1. fcc Al(111)/tetragonal BaCu$_{2}$O$_{2}$(100) interface: r²SCAN+rVV10 (remark: this method failed a lab check: work of separation) work of separation 1.56 J/m²
2. cubic MgSe(100)/hexagonal ZnO(11-20) interface: r²SCAN+rVV10 work of separation 1.92 J/m², shortest distance across 2.03 Å, interface dipole -0.340 eV
3. rhombohedral Al$_{2}$O$_{3}$(0001)/rhombohedral MgPdF$_{6}$(0001) interface, coincidence cell 2: r²SCAN+rVV10 work of separation 1.51 J/m², shortest distance across 1.96 Å, interface dipole -1.68 eV
4. RuZr deposited on amorphous SiO$_{2}$: r2SCAN meta-GGA (remark: a learned potential made the glass) effective work function 3.74 eV, work function of the parted electrode 3.30 eV, unrelaxed work of separation 2.23 J/m²
5. orthorhombic SrSn(010)/fcc Cu(111) interface: r²SCAN+rVV10 work of separation 1.48 J/m², shortest distance across 2.68 Å, contact potential -3.00 eV
6. interface of Ga$_{0.9375}$Al$_{0.0625}$N with AlN, strained to Al$_{0.4375}$Ga$_{0.5625}$N (0001): HSE06+SOC (remark: this method failed a lab check: barrier for holes) hole barrier from the first layer into the second 0.611 eV
7. orthorhombic Sr$_{3}$P$_{4}$(010) deposited on TiO$_{2}$(100) (P4$_{2}$/mnm): r²SCAN+rVV10 with HSE06 band edges valence offset (film less substrate) 2.68 eV, conduction offset (film less substrate) 0.802 eV
8. hexagonal Ru$_{7}$B$_{3}$(11-20)/β-BeO$_{2}$H$_{2}$(001) interface: r²SCAN+rVV10 shortest distance across 2.15 Å, interface dipole 0.853 eV